## LiAlSiSe4 (space group I222)
r²SCAN+rVV10 results
theoretical VBM–CBM gap: 2.86 eV

## LaLuO2I2 (space group P4mm)
r²SCAN+D4 results
ρ_calc: 6.67 g cm⁻³
energy relative to competing phases: 39 meV atom⁻¹

## tetragonal HfKCsO3 (space group No. 107)
r2SCAN results
net magnetization: 0.00 μ_B/atom

## tetragonal RbCsS (space group No. 129)
r²SCAN+rVV10 results
volume per atom: 37.3 Å3/atom

## hexagonal Cu3KSb5 (space group No. 191)
r2SCAN results
ρ_calc: 6.03 g cm⁻³
energy relative to competing phases: 151 meV atom⁻¹
cohesive energy E_c: 2.79 eV per atom
D(E_F): 0.59 per eV per atom

## orthorhombic Rb3BN2 (space group No. 58)
r²SCAN+rVV10 results
theoretical smallest valence-to-conduction band separation at the same k-point: 1.96 eV

## tetragonal thorium oxytelluride (space group No. 129)
rev-vdW-DF2 results
energy relative to competing phases: -98 meV atom⁻¹

## AlB2-type yttrium diboride (space group No. 191)
r²SCAN+rVV10, from the optical spectrum results
free-carrier plasma energy: 5.23 eV

## rhombohedral TlBO3 (space group No. 167)
a calculation of effective masses (r²SCAN on HSE06's structure, without spin-orbit coupling) results
hole effective mass in the lightest direction: 1.25 mₑ
maximum eigenvalue of the hole effective-mass tensor: 2.30 mₑ
splitting between the top two valence bands at the VBM: 0.81 eV
r2SCAN minimum direct CB1–CB2 splitting near the CBM: 3.29 eV
minimum energy spacing between the highest and second-highest valence bands near the band edge: 0.49 eV

## tetragonal TiZr2GeO8 (space group No. 82)
r2SCAN results
remark: without LO-TO splitting
highest Γ-point phonon frequency: 789 cm⁻¹

## rhombohedral Ca3SbAs (space group No. 148)
DD-r²SCANH with spin-orbit coupling results
DD-r²SCANH direct–fundamental gap difference E_g,dir − E_g: 0.04 eV

## monoclinic germanium dichloride (space group No. 14)
r2SCAN results
average electron effective mass: 0.56 mₑ

## monoclinic NbMoO6H (space group No. 7)
r2SCAN results
high-frequency dielectric constant ε_∞: 4.91
lowest zone-center optical phonon frequency: 73 cm⁻¹
maximum phonon frequency ω_max at Γ (with NAC): 3594 cm⁻¹

## trigonal Ti6CO2 (space group No. 162)
r2SCAN results
electron-phonon resistivity at 300 K along the direction of highest conductivity: 116.16 μΩ-cm

## LiAuTe (space group Cmcm)
DD-r²SCANH with spin-orbit coupling results
DD-r²SCANH direct–fundamental gap difference E_g,dir − E_g: 0.83 eV

## hexagonal Ga3Pd2La (space group No. 191)
r²SCAN+rVV10 results
net magnetization: 0.00 μ_B/atom